First-principles data

* ordered Hf₀.₅Ti₀.₅O₂ (Pmn2₁, orthorhombic), +0.75% biaxial strain in the (001) plane: GGA-PBE E_strain 0.642 meV/atom, half-trace of the in-plane stress tensor (compression negative) 0.729 GPa
* RuIr2TaO8 (Cmm2): GGA-PBEsol average volume per atom 10.9 Å³/atom